Simulation summary

B₂HfRe (No. 38) by HSE06 hybrid DFT => near-Fermi-level density of states (DOS, window half-width ≈ 0.2 eV) 0.331 states/eV per atom, average Fermi velocity 5.592 10⁵ m/s